Computed values

We ran one-shot HSE06 on r2SCAN+rVV10 orbitals and geometries on a free-standing (100) film of 8 cation layers cut from tetragonal (P42/nmc) HfO2 (indexed on a 3.6 × 3.6 × 5.2 Å cell, with 3 × (O replaced by 2 F) on each face per 37 Å² cell) (remark: this method missed its lab check; it may have no barrier to the lower form; only metastable; the k-mesh can miss a band edge) and found that its ionisation energy (from the bulk band edge, face with the higher vacuum level) is 10.88 eV and its ionisation energy (from the bulk band edge, face with the lower vacuum level) is 10.71 eV.

When the Bi–Cl complex (Bi_Si–Cl_i) in Si (charge 0, atom: Si with 1 Cl at 2.09 Å and 3 Si at 2.31 to 2.34 Å, 2.1 Å from the defect) is calculated with PBEsol ΔSCF on r2SCAN geometries (remark: such values missed their lab check; one k-point can split like atoms by about 0.3 eV; the frozen core may make Si's shifts 10 to 20% too large), the core-level Si 2p binding-energy shift (relative to the perfect crystal) is 0.31 eV.